Within PET-OMat-S (machine-learned potential), orthorhombic intermetallic TiTaNb2Co4 (Amm2) is found to have an energy of formation of -0.2 eV/atom.